Calculated properties

## InSn5 (space group Cmmm)
BEEF-vdW results
average volume per atom: 28.8 Å^3/atom

## TaNbPd (space group P4/nmm)
r2SCAN+SOC results
average volume per atom: 16.9 Å^3/atom